DFT results

[r²SCAN] an O vacancy in amorphous InGaZnO4 of low density (5.24 g/cm³), mean over sites (remark: a learned potential made the glass; not checked against measurements): minimum one-hop energy barrier for vacancy migration, charge +2 = 0.69 eV